First-principles data

clean Pt(111), ordered monolayer of the phosphonic acid C6H6F9O3P (R-PO(OH)2 → RPO3H* + ½ H2, R = 1H,1H,2H,2H-perfluorohexyl), 2.5 molecules per square nanometre, with 1 in the computational cell by rev-vdW-DF2 (remark: this kind of calculation missed its lab check; such changes were mostly too negative) -> ΔWF upon coating -0.23 eV
MFM capacitor at V = 0 (film: Pca21 Hf0.5Zr0.5O2 (001), both electrodes: Pt (111)), monodomain ordered-alloy ferroelectric 8 cation layers thick, fcc Pt constrained to its in-plane lattice, abrupt interfaces, polarization with respect to Fm-3m fluorite by PBEsol in Quantum ESPRESSO on r2SCAN+rVV10 geometries (remark: not checked against measurements; the electrode is strained by up to 5.7%; an electrode reconstructed) -> out-of-plane electric field in the film (negative when opposite to the polarization) 2.3 MV/cm
Nb in place of one Ni atom 4.4 Å below the Ni-terminated δ-Ni2Si(100) surface, axes b < a < c by r2SCAN+rVV10 on rescaled rev-vdW-DF2 geometries (remark: the same calculation in rev-vdW-DF2 missed its lab check on pure metals; the clean slab may be magnetic) -> E_sub (Nb from Nb(s), Ni to FM Ni(s)) 1.02 eV
pristine hexagonal La2O3(0001), C atom (in C3H9Si; bonded to 3 H and Si; one of 3 alike) of reacted SiMe3Cl (split into C3H9Si (on O) and Cl (on La)), adsorbed at an areal density of 0.83/nm² by PBEsol ΔSCF on r2SCAN+rVV10 geometries (remark: its lab check passed, but had no case like this; other products may be lower; a little less sure, as it converged slowly) -> C 1s BE (vs. E_vac of the adsorbate-free surface, one-point calibration to experiment) 288.97 eV
Si(110), H-capped at every top Si atom, with I in place of 0.8 H per nm², reaction H(surface) + 1/2 I2(g) → I(surface) + 1/2 H2(g), A = 1.25 nm² per surface cell by HSE06//r2SCAN+rVV10 (remark: r2SCAN+rVV10 missed its lab check on metals) -> average reaction energy from zero to this coverage -0.71 eV
amorphous SiO2 surface model (OH coverage = 4.1 nm⁻²), band of the bend of OH bonded to Si (one mode per cell) at the reacting site before the step O-H* + (O)2HfCl2* → (O)3HfCl* + HCl (earlier: HfCl4 binds at O-H and loses Cl as HCl, then the grafted group loses Cl as HCl to another O-H), A_cell = 1.5 nm² by rev-vdW-DF2 (remark: such values missed their lab check in r2SCAN+rVV10; one small patch, and a learned potential made the glass) -> harm. freq. 884 1/cm
SiO2 on Si0.75Ge0.25(001) strained to Si, Ge atom (bonded to 4 Si at 2.39 to 2.53 Å; 2.3 Å from the defect's centre; 0.5 Å into the Si0.75Ge0.25 from the interface) at a Ge vacancy (charge 0; 2.1 Å into the Si0.75Ge0.25 from the interface) in a stack by HSE06 ΔSCF (remark: atoms' shifts narrowly missed their lab check; one small model of the interface; the alloy is an ordered stand-in) -> E_B(Ge 2p, with defect) − E_B(Ge 2p, same atom without defect) -0.20 eV
protonolysis reaction SiH2I2(g) + CH3C(O)OH(g) → SiH2IOC(CH3)(O)(g) + HI(g) by r2SCAN-D4//ωB97X-D3(BJ) -> enthalpy change of the reaction at 298 K -8.6 kJ/mol
an intermediate of the gas-phase ligand exchange MoH(O)2Cl + AlH3 → MoH2(O)2 + AlH2Cl, singlet, whose only reacting bonds are the old Mo-Cl and the new Mo-H by PW6B95-D3(BJ)//ωB97X-D3(BJ) (remark: not checked against measurements) -> enthalpy relative to the separated reactants at 298 K -167.6 kJ/mol
hydroxylated HfO2(-111) of the monoclinic phase, with 2.3 terminal and 2.3 bridging OH groups per nm², reaction O-H* + BH3 → O-BH2* + H2 (first ligand exchange), lateral cell size 1.31 nm² by rev-vdW-DF2//r2SCAN+rVV10 (remark: not checked against measurements) -> reactant adsorption energy (negative if bound) -1.88 eV
AlH(CH3)2 on Al-terminated Al3Ta(110) with 5.7 I atoms per nm² preadsorbed, lateral cell area: 1.4 nm² by rev-vdW-DF2 (remark: an adsorbed state may be short-lived) -> net QTAIM charge on the adsorbate -0.06 e, adsorption-induced work function shift Δφ -0.09 eV, largest harmonic frequency of the adsorbed species 3019 1/cm
clean bixbyite Y2O3(111), ligand transfer O* + MoF6 → O-MoF5* + F*, which hands F to a top Y atom (originally bonded to 5 O), A = 1.94 nm² per surface cell by r2SCAN+rVV10 -> ΔZPE of activation from the adsorbed state 0.01 eV, ZPE correction to E_TS (referenced to separated reactants) 0.04 eV, ZPE correction to the adsorption energy before reaction 0.03 eV